DFT results

crystal; space group; system; method; remark; result
cubic Hf₃SbN; Pm-3m, #221; -; PET-OMat-S (machine-learned potential); -; volume 17.8 Å³ per atom
BaHOI; P63mc; -; MS-B86bl; -; directionally averaged hole effective mass (harmonic mean) 1.315 m0
monoclinic C₁₀H₈P₃O₆V; C2, #5; -; HSE06+D3(BJ); -; calculated band gap 1.16 eV
rhombohedral Li₂Lu₂Pd₂PbSi; R3m, #160; -; PET-OMat-S (machine-learned potential); -; ΔE_f -0.64 eV per atom
triclinic In₂AlGaSe₄; P1, #1; -; HSE06; -; calculated lowest direct band-gap energy E_dir 1.347 eV
NaHCl2; Pnnm; +3% uniaxial strain along [010]; HSE06; -; "calculated lowest direct band-gap energy E_dir 6.829 eV; directionally averaged hole effective mass (harmonic mean) 1.463 m0; strain energy per atom 1.073 meV per atom; applied uniaxial stress (σ > 0 for tension) 0.565 GPa"
trigonal Ba₄TaNbO₉; P3c1, #158; -; WC; doubtful: it includes the strain energy of another functional's geometry; ΔE_f -3.11 eV per atom
C3H5N3O4; Cc; at 1.5 GPa; PBEsol+D3(BJ); -; calculated lowest direct band-gap energy E_dir 3.607 eV
MnPtAu2; P4/mmm; -; LDA; "not the ground state; doubtful"; magnetocrystalline anisotropy energy E_MCA (positive favors an easy axis) 0.088 meV per atom
monoclinic V₂FeCo₃; C2, #5; under biaxial strain of +4.5% in the (001) plane, other dimensions fixed; PBEsol; doubtful; strain energy per atom 66.56 meV per atom
Y2AuPd3; P4mm; +0.5% uniaxial strain along [100]; BLYP; doubtful; density of electronic states g(E) within roughly 0.2 eV on either side of the Fermi level 0.398 states/eV per atom
monoclinic AuNiS₂; P2/c, #13; -; r²SCAN; -; closest interatomic contact involving gold 2.341 Å